Hf2Co12P7 in P-6, (0001) surface, ending in HfCo6P4 over HfCo6P3 | r2SCAN meta-GGA | E_vac − EF 4.71 eV